With PBEsol, we obtain for cubic TiRuFeAl(1 1 0) surface (space group F-43m, #216) (film 6.3 angstroms in thickness) a ⟨dNN⟩ of 2.487 Å, a film thickness t from the outermost nuclear positions of 4.365 Å and a minimum interatomic distance of 2.467 Å.
Calculations on Co2NiPtCu6 (space group Pm) with N12 yield an atomic volume of 12 Å³/atom.